Computed values

Task: estimate the PBEsol result for InGaSe2 [R3m].
Answer: formation energy -0.39 eV/atom

Q: What does WC give for NbCoRuSi2 [I-4m2] (remark: doubtful: it includes the strain energy of another functional's geometry)?
A: The formation energy is -0.48 eV/atom.

Q: What does r²SCAN give for quaternary Heusler CrFeCoGe [F-43m]?
A: The formation energy is 0.06 eV/atom.

Task: estimate the PET-OMat-S (machine-learned potential) result for Nb2VAu9 [P-3m1].
Answer: formation energy 0.14 eV/atom

Task: estimate the LDA result for In2SnCl2Br2 [C2/m] (remark: doubtful: it includes the strain energy of another functional's geometry).
Answer: formation energy -0.90 eV/atom

Task: estimate the PET-OMat-S (machine-learned potential) result for NiCo2Sn2 [P3m1].
Answer: formation energy -0.02 eV/atom

Q: What does MS1 give for Mo8Al3B [P422]?
A: The formation energy is 0.02 eV/atom.

Task: estimate the HSE06 result for Ca2P [Pnnm].
Answer: formation energy -0.92 eV/atom